Simulation summary

MnCoS₂ (P4̄m2), free-standing 2D crystal, 2-layer stack; rev-vdW-DF2; DOS within ~0.2 eV of EF: 0.692 states/eV per atom
Zr₂FeSi₂ (C2/m); LDA; DOS within ~0.4 eV of EF: 0.648 states/eV per atom
SrPdIn (P6̄m2), neutral palladium monovacancy, calculated in a cell of 36 atoms; r2SCAN; DOS within ~0.4 eV of EF: 0.615 states/eV per atom
ScPd₂Zn₃ (P6/mmm), substitutional indium impurity at the zinc site, 1 out of 18; HSE06; DOS within ~0.4 eV of EF: 0.455 states/eV per atom
Ba₂Ga₄PSe₇ (P2), two solute atoms far from each other; MACE-MPA-0 (machine-learned potential); energy of the pair relative to the two isolated defects: 0.088 eV
LiRhSe2 (P-3m1), neutral Rh interstitial, 36-atom cell; MGGAC; R(589 nm): 40.19 %; real part of the complex refractive index at 589 nm: 3.551; Im(ñ) at 589 nm: 1.743; real part of the complex refractive index at 193 nm: 2.069
RhNi₂Te₆(112̄0) (P3̄1m), 10.1 Å slab; r2SCAN; surface energy γ: 0.59 J m⁻²
Ga₂Al₃P₅(100) (C2), 8.6 Å slab; HSE06; EA: 4.44 eV
Sc6Ge2PS3 (C2/m), neutral Ge vacancy, 36-atom cell; r2SCAN; average outward displacement of the defect's nearest neighbors: 0.057 angstrom; largest atomic shift in the host crystal: 0.062 angstrom
HfSeTe (F4̄3m); PBEsol; cell volume per atom: 27.6 Å^3/atom
Cs₂MgI₄ (I4/mmm); MACE-MPA-0 (machine-learned potential); softest optical mode frequency at q = 0 (negative if unstable): 33.92 cm-1
Ba2Sc2O5 (Ima2), neutral Cu interstitial, 36-atom cell; PBEsol; net μ_spin per cell: 1 Bohr magnetons; maximum local spin moment: 0.089 Bohr magnetons
Cd₃SeTe₂(010) (Cc), 6.7 Å slab; PBEsol; ionization potential (IP): 5.29 eV
HfIrRh₂ (P4/mmm), neutral hafnium monovacancy, calculated in a cell of 32 atoms; LDA; DOS within ~0.4 eV of EF: 0.916 states/eV per atom
LiDySe₂(112̄0) (R3̄m), 4.0 Å slab; EV93; ionization potential (IP): 4.91 eV
MnNi2S6 (C2/m), sheet, 2 layers; rVV10; EA: 5.76 eV
Ti3Ga (Pmmn), (100) surface, 9.2 Å film; LDA; DOS within ~0.2 eV of EF: 1.264 states/eV per atom
NbIr₇ (Fm3̄m), neutral niobium monovacancy, supercell size: 32 atoms, chemical potential limit: Nb-rich; LDA+SOC (remark: doubtful: it includes the strain energy of another functional's geometry); energy of formation: 3.58 eV
Co₃Ag₃Cu (R3m); EAM (force field); modulus of rigidity (Hill average): 45.62 GPa; VRH Young's modulus: 123.8 GPa; elastic stiffness c11: 220.3 GPa; elastic stiffness c12: 111.3 GPa; elastic stiffness c13: 98.73 GPa; elastic stiffness c33: 235.4 GPa
In₅Al₂PAs₆ (Imm2), substitutional hafnium impurity at the indium site (site 2 of 5), 1 out of 10; LDA (remark: doubtful: it includes the strain energy of another functional's geometry); substitution energy: 0.45 eV
Si-III, substitutional titanium impurity, 1 out of 64; LDA (remark: doubtful: it includes the strain energy of another functional's geometry); substitution energy: 0.79 eV
IrPd₂Te₆(101̄0) (P3̄1m), 12.3 Å slab; r2SCAN; E_vac − EF: 4.84 eV
WSSe (Pnma), free-standing 2D crystal, 2-layer stack; rVV10; directional harmonic mean hole mass ⟨1/mh*⟩⁻¹: 1.082 m_e
Cu4SnSiTe6 (Cm); MACE-MPA-0 (machine-learned potential); isotropic aggregate VS: 1.797 km s⁻¹; Debye characteristic temperature from elastic data: 197.1 K